Calculated properties

According to HSE06 on r²SCAN+rVV10 geometries, a freestanding ZrO₂ membrane with (011) faces and 8 cation layers, derived from the polar oIII polymorph (Pca2_1) (polarization axis c, -3% applied biaxial strain, adsorbate-free, faces identified by their as-cleaved polarity) (remark: not checked against measurements; the film left that phase as it relaxed, and what it became depends on the search) has a (E_slab − N·E_bulk)/(2A), with E_bulk at the same strain as the slab of 1.057 J/m², an energy relative to the unstrained bulk monoclinic (P21/c) phase of 423.3 meV per cation and a ΔE_vac (P+ surface minus P− surface) of 0.02 eV. According to HSE06 on r²SCAN+rVV10 geometries, a t-Hf₀.₅Zr₀.₅O₂ (001) slab in vacuum (P42/nmc, 2 cation layers) (orientation given in the axes of a 3.6 × 3.6 × 5.2 Å cell, Hf planes alternating with Zr planes, 2 H₂O per surface, in-plane cell area 26 Å²) (remark: not checked against measurements; the film left that phase as it relaxed, and what it became depends on the search) has a surface excess energy per unit area relative to the parent crystal and gaseous H₂O at 0 K, averaged over both sides of -0.075 J/m² and a total energy referenced to the bulk monoclinic (P21/c) crystal and isolated H₂O molecules at T = 0 K of 64.4 meV per cation. At the PBEsol on r²SCAN+rVV10 geometries level, a freestanding HfO₂ membrane with (101) faces and 7 cation layers, derived from the polar oIII polymorph (Pca2_1) (bare slab, polar direction along c) (remark: not checked against measurements; includes the effect of the field from its faces' net charge; it may have no barrier to the lower form; only metastable) shows a slab energy in excess of the bulk crystal divided by the total area of both surfaces of 1.937 J/m² and an energy with respect to the bulk monoclinic (P21/c) phase of 688.6 meV per cation.